Computed values

crystal, space group, system, functional, remark, principal component of A(⁶⁷Zn) with the smallest absolute value [MHz], ⁶⁷Zn HFC tensor eigenvalue of intermediate magnitude [MHz], ⁶⁷Zn HFC tensor eigenvalue of greatest magnitude [MHz]
IGZO (InGaZnO4), P2/m, "defect pair of zinc on the gallium site and zinc on the gallium site, Ga and Zn ordered in rows, charge -1, spin 1/2, about Cs symmetry, nucleus: Zn with 4 O at 1.96 to 2.04 Å, part of the defect, 2.04 Å from the atom with the most spin, mean of 2 alike", HSE06, the isotropic part lacks core polarization, -12.1, -12.5, -14.0